Computed values

Li5NBr2 (Immm), ion: Li, by: vacancy; the learned potential PET-MAD (on structures that it relaxed and DFT didn't); MLIP energy barrier for lithium migration via the vacancy mechanism 0.24 eV